r2SCAN+U gives Cu<sub>2</sub>Fe<sub>3</sub>Ti(PO<sub>4</sub>)<sub>6</sub> in P1 a magnetisation μ<sub>0M</sub> of 0.12 T and a spin polarization ratio at the Fermi level of -10 %.
r2SCAN gives Sr<sub>2</sub>IrO<sub>3</sub> in Immm a C<sub>11</sub> of 145 GPa, a C<sub>12</sub> of 54.9 GPa, a C<sub>13</sub> of 61.0 GPa, a C<sub>22</sub> of 422 GPa, a C<sub>23</sub> of 61.7 GPa and a C<sub>33</sub> of 260 GPa.
r2SCAN predicts that La<sub>3</sub>Ni<sub>4</sub>Zn<sub>2</sub> in C2/m has a zinc 3d occupation number per atom of 9.9 and an E<sub>F</sub>-referenced center of mass of the occupied Zn 3d partial DOS of -7.27 eV.
r2SCAN predicts that InTaS<sub>2</sub> in P6<sub>3</sub>/mmc has a free-carrier plasma energy without interband screening of 3.99 eV, an unscreened plasma energy (minimum over polarisation directions) of 2.88 eV, an energy of the lowest plasmon mode of 19.74 eV, a fraction of incident sunlight absorbed by an opaque specimen of 52 %, a visible light transmission (VLT) through a 10 nm film of 55 % and a hyperbolic bandwidth of 0.33 eV.
r2SCAN+rVV10 shifted to the HSE06 gap gives C<sub>12</sub>H<sub>14</sub>Cl<sub>2</sub>I<sub>4</sub>N<sub>2</sub>Pb in P2<sub>1</sub>/c a zero-frequency electronic refractive index of 1.99, an electronic dielectric constant of 3.98, a refractive index at a wavelength of 589 nm of 2.10, a long-wavelength refractive-index anisotropy of 0.187, a refractive-index anisotropy at 589 nm of 0.197 and a V<sub>d</sub> of 11.
r2SCAN+U+rVV10 gives MgMn<sub>5</sub>FeO<sub>12</sub> in P1 a compression modulus of 89 GPa.
r2SCAN gives Y<sub>3</sub>HfRu<sub>4</sub> in P4/mmm an EFG tensor eigenvalue V<sub>zz</sub> for Hf of 5.81 ×10²¹ V/m², an electric field gradient asymmetry η at the hafnium nucleus of 0.00, an absolute value of the nuclear quadrupole coupling constant of hafnium of 474 MHz and a frequency of the uppermost Hf NQR line of 102 MHz.
r2SCAN+rVV10 gives LaScAs in P4/nmm a nearest-neighbour Sc–As distance of 2.87 Å and a nearest-neighbour La–As distance of 3.15 Å.